Simulation summary

Crystal & Space group & System & Method & Remark & Result \\
\hline
uncoated wurtzite-phase ZnO (10-10) & - & ordered monolayer of the amine C4H11N (R-NH2 → RNH2*, R = butyl) & optB88-vdW on rev-vdW-DF2 geometries & this kind of calculation missed its lab check & energetically most favorable coverage on a per-molecule basis (out of 2.98, 3.98 and 4.47) 2.98 molecules/nm² \\
encounter complex of the gas-phase oxidative addition Ir(Me-amd)(CO) + CH$_3$OH -> IrH(Me-amd)(CH$_3$O)(CO) & - & singlet; Me-amd: N,N'-dimethylacetamidinate & r2SCAN-D4//ωB97X-D3(BJ) & not checked against measurements & relative enthalpy ΔH at 298 K (isolated reactants taken as zero) -115.3 kJ mol⁻¹ \\
Si2 Ta1 & P6$_2$22, #180 & zirconium diffusion by exchange with a vacancy, Ta-site substitutional–vacancy pair, vacancy also on the Ta site & RPBE on r2SCAN geometries & not checked against measurements & E$_b$(solute–vacancy), with E$_b$ > 0 for attraction 0.10 eV \\
HfZrO4 & Pc & Fe on Hf's site, polar orthorhombic phase, Hf and Zr in alternate (001) planes, charge +1, spin 5/2, about C1 symmetry, nucleus: Fe with 6 O at 1.86 to 2.16 Å, part of the defect and with the most spin & DD-PBE0 on HSE06 geometries & transition-metal guests' couplings missed their lab check; a lower, rearranged state exists; the orbital term is left out, and may be large & A$_{iso}$(⁵⁷Fe) -11.8 MHz; axial component T of the ⁵⁷Fe hyperfine tensor (A∥ = a$_{iso}$ + 2T) 2.54 MHz \\
reaction Ir(EtCp)(chd)(g) + 4.633 N2H4(g) → Ir(s) + 139/15 HCN(g) + 17/3 H2(g) + 56/15 CH4(g) & - & chd: 1,3-cyclohexadiene & rev-vdW-DF2 & this method missed its lab check, putting depositions too far uphill & reaction energy without zero-point or thermal corrections 6.77 eV; Gibbs free energy of reaction at 200 °C and 1 bar partial pressure of each gas -4.70 eV; Gibbs free energy of reaction at 300 °C and 1 bar partial pressure of each gas -6.62 eV; Gibbs free energy of reaction at 400 °C and 1 bar partial pressure of each gas -8.56 eV \\
Mo1 P1 & P-6m2, #187 & gallium diffusion by exchange with a vacancy, Mo-site substitutional–vacancy pair, vacancy also on the Mo site & PBEsol on r2SCAN geometries & not checked against measurements; a structure wasn't relaxed in its final electronic state & E$_b$(solute–vacancy), with E$_b$ > 0 for attraction 0.33 eV \\
hydroxylated α-Al$_2$O$_3$ substrate, (0001) face, bridging OH site density 15.3 nm⁻² & - & reaction O-H* + Ni(acac)2 → O-Ni(acac)* + Hacac (first ligand exchange), cell cross-section 1.37 nm² parallel to the surface & rev-vdW-DF2//r2SCAN+rVV10 & not checked against measurements & energy of reaction between isolated reactants and isolated products 0.91 eV; reaction energy for the lowest-energy site found, between separated reactants and separated products 0.72 eV; energy of the adsorbed products relative to the separated reactants, before desorption -0.07 eV; desorption energy of the gas-phase product 0.98 eV \\
the reaction AlCl3* → AlCl2* + Cl* on Al-terminated Al3Ta(110) precovered with 7.2 Br per nm² & - & 1.4 nm² cell & harmonic transition-state theory on rev-vdW-DF2 & this method missed its lab check on clean surfaces' barriers; the surface itself rearranges; the layer has a lower arrangement that the search missed; may include a further rebuilding of the surface; may be too fast, as any rise to the separated fragments isn't counted & log10 k$_f$(200 °C) in s⁻¹ 3.4; log10 k$_f$(300 °C) in s⁻¹ 4.9; log10 k$_f$(400 °C) in s⁻¹ 5.9 \\
c-BN & - & diffusion of interstitial bromine, path: the lowest for long-range travel, charge -1 & DFT (PBEsol) & a rival form or path lies close; not checked against measurements & pressure derivative of the migration barrier, dE_m/dP -1.4 Å^3; minimum ∂E$_m$/∂ε$_{biax}$ over orientations, (001) plane, tensile strain positive 9 meV/%; highest slope of migration energy vs. tensile biaxial strain in the (001) plane among hop orientations 73 meV/%; min. dE_m/dε over orientations (uniaxial stress ∥ [110], tensile ε > 0) -106 meV/%; (∂E$_m$/∂ε)_max over orientations, uniaxial stress along [110], tension positive 115 meV/% \\
the reaction Co(tmeda)Cl2* → Co(CH3N(CH3)CH2CHN(CH3)CH3)Cl2* + H* on Co(0001) & - & tmeda: tetramethylethylenediamine & RPBE//rev-vdW-DF2 & a bond is so stretched that an adsorbate may be little more than its pieces; the barrier may be far too high, as the path may not begin at the reactant's lowest pose; it probably has a faster way to split; further bonds break past the saddle & barrier height from the adsorbed reactant to the transition state 3.27 eV \\
amorphous indium-zinc oxide (2:1 In:Zn) & - & O atom (bonded to 2 In and 1 Zn; 2.86 Å from the defect) at two interstitial H from a split H2 (charge 0; as one H on metal and a hydroxyl; the metals nearest to either H are Zn at 1.6 Å, Zn at 1.7 Å, In at 2.6 Å, Zn at 2.6 Å and In at 2.6 Å) & HSE06 on r2SCAN geometries & such values missed their lab check; a learned potential made the glass & nuclear quadrupole coupling constant C_Q of ¹⁷O 5.43 MHz \\
MoO$_2$Br$_2$* dissociation into MoO$_2$Br* and Br* on the Si-terminated (112) surface of tetragonal MoSi$_2$ with 19.4 preadsorbed Mo atoms per nm² & - & 1.24 nm² of surface per periodic cell & rev-vdW-DF2 & this method missed its lab check on clean surfaces' barriers; the surface itself rearranges; an adsorbed state may be short-lived; it may split as it lands; the layer rearranges into a lower form than its reference; only an estimate, as no saddle converged & barrier height from the adsorbed reactant to the transition state 0.24 eV \\